At the DFT-HSE06 level, a nitrogen–carbon defect pair (N_i–C_Si) in Si (total magnetic moment 1 μB for q = 0 and 0 μB for q = -1) shows a mass-weighted displacement ΔQ between the charge states (0/-1) of 1.26 amu^½ Å and a largest displacement of an atom between the charge states (0/-1) of 0.18 Å.
At the DFT-r2SCAN level, a nitrogen–aluminum divacancy (V_N–V_Al) in AlN (total magnetic moment 0 μB for q = 0 and 1 μB for q = -1) shows a mass-weighted displacement ΔQ between the charge states (0/-1) of 3.16 amu^½ Å and a largest displacement of an atom between the charge states (0/-1) of 0.44 Å.
At the DFT-HSE06 level, Sn on Hf's site next to interstitial H in monoclinic HfO2 (P21/c) (net spin 0 μB at charge -1 and 1 μB at charge -2, in a metastable form at charge -1) (remark: one charge is never the lowest (negative U); the pair isn't bound at some charges) shows a mass-weighted displacement ΔQ between the charge states (-1/-2) of 2.44 amu^½ Å and a largest displacement of an atom between the charge states (-1/-2) of 0.21 Å.
According to DD-r²SCAN, a magnesium–hafnium defect pair (Mg_Si–Hf_Si) in β-Si3N4 (total magnetic moment 0 μB for q = 0 and 1 μB for q = -1) has a mass-weighted displacement ΔQ between the charge states (0/-1) of 4.40 amu^½ Å and a largest displacement of an atom between the charge states (0/-1) of 0.87 Å.
At the DFT-HSE06 level, N at the O site near the GaN(0001) interface with Al2O3 on top (interface 1, GaN (0001) (Ga face)/amorphous Al2O3, d = 4.7 Å into the Al2O3, site bonded to 3 Al atoms) (remark: one site in one model; the glass itself may hold the carrier; this method missed its lab check; includes rebonding) shows a mass-weighted displacement ΔQ between the charge states (+1/0) of 10.7 amu^½ Å.
At the DFT-r2SCAN level, a vacancy–nitrogen defect pair (V_C–N_C) in 4H-SiC (C h site and C k site, spin polarization 0 μB at q=+1, 1 μB at q=0, metastable atomic arrangement at q=+1) shows a mass-weighted displacement ΔQ between the charge states (+1/0) of 1.63 amu^½ Å and a largest displacement of an atom between the charge states (+1/0) of 0.22 Å.
At the HISS level, gold substituting for indium (Au_In) in bixbyite In2O3 (indium site having 6 oxygen neighbours, mean distance 2.18 Å, excess of spin-up over spin-down worth 0 μB at charge +2 and 1 μB at charge +1) (remark: one charge is never the lowest (negative U)) shows a mass-weighted displacement ΔQ between the charge states (+2/+1) of 2.33 amu^½ Å and a largest displacement of an atom between the charge states (+2/+1) of 0.28 Å.
At the DD-r²SCAN level, a phosphorus–boron defect pair (P_Si–B_Si) in quartz (SiO2) (No. 154) (total spin moment of 1 μB in the -1 charge state and 0 μB in the -2 charge state, with a metastable structure in the -1 charge state) (remark: one charge is never the lowest (negative U); the pair isn't bound at some charges) shows a mass-weighted displacement ΔQ between the charge states (-1/-2) of 8.10 amu^½ Å and a largest displacement of an atom between the charge states (-1/-2) of 1.37 Å.
According to HISS, tin substituting for yttrium (Sn_Y) in C-type Y2O3 (yttrium site having 6 oxygen neighbours, mean distance 2.28 Å, excess of spin-up over spin-down worth 0 μB at charge +1 and 1 μB at charge 0) (remark: one charge is never the lowest (negative U)) has a mass-weighted displacement ΔQ between the charge states (+1/0) of 2.07 amu^½ Å and a largest displacement of an atom between the charge states (+1/0) of 0.18 Å.
According to DFT-HSE06, a vacancy of B in BN (F-43m) (net spin 2 μB at charge +1 and 3 μB at charge 0, in a metastable form at charge +1) (remark: may be a broken-symmetry spin state) has a mass-weighted displacement ΔQ between the charge states (+1/0) of 0.45 amu^½ Å and a largest displacement of an atom between the charge states (+1/0) of 0.05 Å.
According to DD-r²SCAN, Au on Ga's site in β-Ga2O3 (C2/m) (on the Ga site with 6 O neighbours at a mean 2.00 Å, net spin 0 μB at charge +2 and 1 μB at charge +1) has a mass-weighted displacement ΔQ between the charge states (+2/+1) of 2.20 amu^½ Å and a largest displacement of an atom between the charge states (+2/+1) of 0.24 Å.
According to DFT-HSE06, rhodium substituting for hafnium (Rh_Hf) in HfZrO4 (No. 7) (total spin moment of 1 μB in the -2 charge state and 0 μB in the -3 charge state, with a metastable structure in the -3 charge state) has a mass-weighted displacement ΔQ between the charge states (-2/-3) of 4.10 amu^½ Å and a largest displacement of an atom between the charge states (-2/-3) of 0.61 Å.
At the DFT-r2SCAN level, a hydrogen–carbon defect pair (H_i–C_Si) in zinc-blende SiGe (No. 216) (ordered alloy, total magnetic moment 0 μB for q = +1 and 1 μB for q = 0) (remark: the same atoms are lower as another defect; one charge would lose its carrier to a band) shows a mass-weighted displacement ΔQ between the charge states (+1/0) of 1.49 amu^½ Å and a largest displacement of an atom between the charge states (+1/0) of 0.12 Å.
At the DFT-r2SCAN level, Mn on Ge's site in rutile GeO2 (P42/mnm) (net spin 3 μB at charge 0 and 4 μB at charge -1) shows a mass-weighted displacement ΔQ between the charge states (0/-1) of 1.19 amu^½ Å and a largest displacement of an atom between the charge states (0/-1) of 0.12 Å.
According to DD-r²SCAN, Sn on Al's site in alpha-Al2O3 (R-3c) (net spin 0 μB at charge +1 and 1 μB at charge 0) (remark: one charge is never the lowest (negative U)) has a mass-weighted displacement ΔQ between the charge states (+1/0) of 2.54 amu^½ Å and a largest displacement of an atom between the charge states (+1/0) of 0.20 Å.
According to DFT-HSE06, an O vacancy close to the o-HfO2(100)/a-SiO2 heterointerface (site 0.3 Å inside orthorhombic HfO2, counted from interface 2, coordinated to 2 Hf and 1 Si) (remark: one site in one model; the defect moves or rebonds away from this site; not converged with the cell's size; this method missed its lab check; includes rebonding) has a mass-weighted displacement ΔQ between the charge states (+2/0) of 14.6 amu^½ Å.